{"formula": "L12 NiPt3", "sg": "Pm-3m", "xc": "DFT-PBEsol", "average volume per atom [Å3/atom]": 14}
{"formula": "Ba₂ZnTeO₆", "sg": "Fm-3m, #225", "xc": "MACE-MPA-0 (machine-learned potential)", "average volume per atom [Å3/atom]": 14}
{"formula": "HfZrSe₄", "sg": "I-4m2, #119", "xc": "PET-OMat-S (machine-learned potential)", "average volume per atom [Å3/atom]": 27}
{"formula": "GeSi2", "sg": "C2/c", "xc": "PET-OMat-S (machine-learned potential)", "average volume per atom [Å3/atom]": 21}